thermally activated (plasma-free) ALD of Al3Ti on Al3Ti(110) with Al termination, half-cycles in the order TiCl4, Al(CH3)3, doses: 10 Pa for 2 s then 100 Pa for 10 s, with 5 s purges | a mean-field microkinetic model on RPBE//rev-vdW-DF2 (worse than guessing on published processes) (remark: this model missed its lab check; saturation is unsure, as dense layers rebuild the surface; the cycles deposit an excess of the co-reactant's metal, with solid C favoured; the co-reactant alone keeps depositing its own metal) | net growth per cycle of aluminum at a deposition temperature of 400 °C: 5.1 atoms/nm² | net growth per cycle of titanium at a deposition temperature of 400 °C: 0.00 atoms/nm²
thermal ALD of RuAl on Al-terminated RuAl(100) from Ru(dmbd)(CO)3, then Al(CH3)3, then H2, doses: 10 Pa for 2 s then 100 Pa for 10 s then 100 Pa for 10 s, with 5 s purges, dmbd: 2,3-dimethylbutadiene | a mean-field microkinetic model on optB88-vdW//rev-vdW-DF2 (worse than guessing on published processes) (remark: this model missed its lab check; growth from the precursor alone may be false; the model has no sink for the precursor's carbon, so any that stays limits growth; no growth of RuAl, with solid C favoured; that may be false, as this functional puts deposition too far uphill; not yet steady) | net growth per cycle of aluminum at a deposition temperature of 200 °C: 0.0070 atoms/nm² | net growth per cycle of ruthenium at a deposition temperature of 200 °C: 0.00 atoms/nm²
thermal ALD of IrAl on Al/Ir-terminated IrAl(110) from Ir(acac)(CO)2, then AlI3, then H2, doses: 10 Pa for 2 s then 100 Pa for 10 s then 100 Pa for 10 s, with 5 s purges, acac: acetylacetonate | a mean-field microkinetic model on optB88-vdW//rev-vdW-DF2 (worse than guessing on published processes) (remark: this model missed its lab check; growth from the precursor alone may be false; the model has no sink for the precursor's carbon, so any that stays limits growth; no growth of IrAl, with solid Al2O3 favoured; that may be false, as this functional puts deposition too far uphill; not yet steady) | net growth per cycle of aluminum at a deposition temperature of 100 °C: 0.046 atoms/nm² | net growth per cycle of iridium at a deposition temperature of 100 °C: 0.046 atoms/nm²
thermal ALD of Al3Ta on Al-terminated Al3Ta(110) from TaCp(CO)4, then Al(CH3)3, then H2, doses: 10 Pa for 2 s then 100 Pa for 10 s then 100 Pa for 10 s, with 5 s purges | a mean-field microkinetic model on r2SCAN+rVV10//rev-vdW-DF2 (worse than guessing on published processes) (remark: this model missed its lab check; the model has no sink for the precursor's carbon, so any that stays limits growth; the cycles deposit an excess of the co-reactant's metal, with solid C favoured; the co-reactant alone keeps depositing its own metal) | net growth per cycle of aluminum at a deposition temperature of 400 °C: 69 atoms/nm² | net growth per cycle of tantalum at a deposition temperature of 400 °C: 0.00 atoms/nm²
thermal ALD of CoAl on Al/Co-terminated CoAl(110) from Co(CO)3(NO), then AlCl3, then H2, doses: 10 Pa for 2 s then 100 Pa for 10 s then 100 Pa for 10 s, with 5 s purges | a mean-field microkinetic model on optB88-vdW//rev-vdW-DF2 (worse than guessing on published processes) (remark: this model missed its lab check; growth from the precursor alone may be false; the model has no sink for the precursor's carbon, so any that stays limits growth; saturation is unsure, as dense layers rebuild the surface; no growth of CoAl, with solid AlN favoured; that may be false, as this functional puts deposition too far uphill; not yet steady) | net growth per cycle of aluminum at a deposition temperature of 200 °C: 0.00 atoms/nm² | net growth per cycle of cobalt at a deposition temperature of 200 °C: 0.039 atoms/nm²
thermal ALD of RhAl on Al/Rh-terminated RhAl(110) from Rh(CH2CHCH2)3, then Al(CH3)3, then H2, doses: 10 Pa for 2 s then 100 Pa for 10 s then 100 Pa for 10 s, with 5 s purges | a mean-field microkinetic model on optB88-vdW//rev-vdW-DF2 (worse than guessing on published processes) (remark: this model missed its lab check; the model has no sink for the precursor's carbon, so any that stays limits growth; self-limited growth, off the film's composition; the amount may depend on the film's assumed reach) | net growth per cycle of aluminum at a deposition temperature of 400 °C: 3.9 atoms/nm² | net growth per cycle of rhodium at a deposition temperature of 400 °C: 1.0 atoms/nm²
thermal ALD of Al3Sc on Al/Sc-terminated Al3Sc(111) from ScCp3, then Al(CH3)2Cl, then H2, doses: 10 Pa for 2 s then 100 Pa for 10 s then 100 Pa for 10 s, with 5 s purges | a mean-field microkinetic model on optB88-vdW//rev-vdW-DF2 (worse than guessing on published processes) (remark: this model missed its lab check; the precursor already loosens a ligand as it lands; the model has no sink for the precursor's carbon, so any that stays limits growth; saturation is unsure, as dense layers rebuild the surface; no growth of Al3Sc, with solid C favoured; that may be false, as this functional puts deposition too far uphill; the co-reactant alone keeps depositing its own metal) | net growth per cycle of aluminum at a deposition temperature of 300 °C: 0.0070 atoms/nm² | net growth per cycle of scandium at a deposition temperature of 300 °C: 0.00 atoms/nm²
thermally activated (plasma-free) ALD of NiAl on NiAl(110) exposing both Al and Ni, half-cycles in the order Ni(CH2CHCH2)2, Al(CH3)3, doses: 10 Pa for 2 s then 100 Pa for 10 s, with 5 s purges | a mean-field microkinetic model on rev-vdW-DF2 (worse than guessing on published processes) (remark: this model missed its lab check; growth from the precursor alone may be false; the model has no sink for the precursor's carbon, so any that stays limits growth; no growth of NiAl, with solid C favoured; that may be false, as this functional puts deposition too far uphill; the co-reactant alone keeps depositing its own metal; not yet steady) | net growth per cycle of aluminum at a deposition temperature of 400 °C: 0.73 atoms/nm² | net growth per cycle of nickel at a deposition temperature of 400 °C: 0.00 atoms/nm²
TiI4/Al(C2H5)3 thermal ALD process for TiAl on Al-terminated γ-TiAl(110), doses: 10 Pa for 2 s then 100 Pa for 10 s, with 5 s purges | a mean-field microkinetic model on RPBE//rev-vdW-DF2 (worse than guessing on published processes) (remark: this model missed its lab check; saturation is unsure, as dense layers rebuild the surface; no growth of TiAl, with solid TiC favoured; that may be false, as this functional puts deposition too far uphill; not yet steady) | net growth per cycle of aluminum at a deposition temperature of 200 °C: 0.0075 atoms/nm² | net growth per cycle of titanium at a deposition temperature of 200 °C: 0.00 atoms/nm² | net growth per cycle of aluminum at a deposition temperature of 300 °C: 0.058 atoms/nm² | net growth per cycle of titanium at a deposition temperature of 300 °C: 0.00 atoms/nm²
thermal ALD of CuAl2 on Al-terminated θ-CuAl2(001) from Cu(P(CH3)3)(acac), then Al(CH3)2Cl, then H2, doses: 10 Pa for 2 s then 100 Pa for 10 s then 100 Pa for 10 s, with 5 s purges, acac: acetylacetonate | a mean-field microkinetic model on rev-vdW-DF2 (worse than guessing on published processes) (remark: this model missed its lab check; the precursor already loosens a ligand as it lands; the model has no sink for the precursor's carbon, so any that stays limits growth; saturation is unsure, as dense layers rebuild the surface; no growth of CuAl2, with solid Al2O3 favoured; that may be false, as this functional puts deposition too far uphill) | net growth per cycle of aluminum at a deposition temperature of 300 °C: 0.00 atoms/nm² | net growth per cycle of copper at a deposition temperature of 300 °C: 0.00 atoms/nm² | net growth per cycle of aluminum at a deposition temperature of 400 °C: 0.00 atoms/nm² | net growth per cycle of copper at a deposition temperature of 400 °C: 0.00 atoms/nm²